Computed values

Within MACE-MPA-0 (machine-learned potential), Ba2OHI (space group No. 2) (P-1 chemical order, 57% hetero-pairs) is found to have a formation energy per atom of -1.86 eV/atom.

Within DFT (r2SCAN), TaMnRhPt (space group No. 47) (up-up-down magnetic order) is found to have a magnetization M of 0.27 μ_B/atom.